bare (111)B face of InAs reconstructed with 2×2 periodicity, reaction Ga(CH3)3(g) → Ga(CH3)2* + CH3* (dissociative adsorption) at two atoms of one trimer (bare As and bare As), 1.92 nm² surface cell / r²SCAN+rVV10 / transition-state interatomic distance of the Ga–As bond made in the reaction 2.62 Å / transition-state interatomic distance of the C–As bond made in the reaction 2.31 Å / transition-state interatomic distance of the Ga–C bond broken in the reaction 2.38 Å / minimum possible magnitude of the imaginary frequency at the saddle point 217 1/cm